DFT results

* H-terminated Si(100)-(2×1), one H per dimer atom, etch step (*Si)2(*SiH)SiH + H2O2(g) → (*Si)(*SiH)SiH(OH) + *Si(OH) (H2O2 breaking the Si-Si back bond), 1.18 nm² cell: r2SCAN+rVV10 (remark: not checked against measurements) energy of adsorption before the reaction step (negative if bound) -0.30 eV, reaction energy with the separated reactants as the zero of energy -4.17 eV